| Crystal | Symmetry | Functional | Remark | Highest zone-center phonon frequency [cm-1] |
|---|---|---|---|---|
| ScV2N | Cmmm | HSE06 hybrid DFT | without LO-TO splitting | 685 |